## a free-standing (201) film of 8 cation layers cut from antipolar orthorhombic (Pbca) HfO2, indexed on a 10.0 × 5.2 × 5.0 Å cell, with 6 H2O taken up on each face per 74 Å² cell
r2SCAN+rVV10 results
remark: not checked against measurements
separation of cation layers 1 and 2 (layer 1 outermost, mean of the two faces): 1.666 angstrom
separation of cation layers 2 and 3 (layer 1 outermost, mean of the two faces): 1.818 angstrom
separation of cation layers 3 and 4 (layer 1 outermost, mean of the two faces): 1.761 angstrom
separation of cation layers 4 and 5 (layer 1 outermost, mean of the two faces): 1.786 angstrom